DFT results

1. MoCu₇Au₈ (#139), middle one of the dopant pairs: GGA-PBEsol density of states within about 0.4 eV of the Fermi energy 0.384 states/eV per atom, energy change ΔE on forming the pair from isolated defects -1.192 eV
2. AgBa₂Si, thin film exposing the (112̄0) face, ca. 9 Å thick, in the ordered crystal's own setting, outermost Ag sites occupied by Zn: GGA-PBEsol work function 2.60 eV